Calculated properties

crystal  symmetry  system  theory  remark  result
La/Cl co-substituted polar orthorhombic ZrO2, La at 6.25% of the cation sublattice and Cl at 3.12% of the anion sublattice  -  zero stress, single Zr30La2O62Cl2 SQS, single domain, axis 1 ∥ long axis, axis 3 ∥ P (fluorite reference)  r2SCAN+rVV10  not checked against measurements  elastic constant C44 80 GPa; elastic constant C55 82 GPa; elastic constant C66 108 GPa
orthorhombic Cu3Al  Pmmn, orthorhombic  freestanding 1.47 nm (100) film, setting with b longer than a, 7-atomic-layer film  r2SCAN  -  relaxed interlayer spacing d_1,2 (layers numbered from the top) 2.106 Å; relaxed interlayer spacing d_2,3 (layers numbered from the top) 2.089 Å; relaxed interlayer spacing d_3,4 (layers numbered from the top) 2.090 Å
O vacancy near the interface of HfO2/SiO2 on Si(001) (model 2)  -  0.6 Å inside a-SiO2, from interface 3, the second interface of SiO2 with HfO2, site with 1 Hf + 1 Si neighbours  r2SCAN  one site in one model; one charge is only metastable; the same calculation in HSE06 missed its lab check  +1/0 CTL with respect to the VBM of Si -0.24 eV
monoclinic HfO2(001) slab confined between the (001) faces of two Ti3AlC electrodes  -  Ti atom (bonded to 1 C at 2.12 Å, 1 Cl at 2.43 Å, 4 Al at 2.64 to 3.09 Å and 1 Hf at 3.24 Å; bonded to the added Cl; in the electrode's outer plane) at Cl on O's site (2.2 Å into the monoclinic HfO2(001) from the electrode's outer plane) in a stack  PBEsol ΔSCF on r2SCAN geometries  atoms' shifts narrowly missed their lab check; one small model of the interface; the stack's own moments are left out  XPS binding-energy shift of Ti 2p from the same atom's defect-free value -0.40 eV; initial-state part of the defect-induced Ti 2p BE shift (same atom, with vs. without the defect) -0.42 eV; Ti 2p chemical shift due to final-state effects, relative to the same atom in the defect-free system 0.02 eV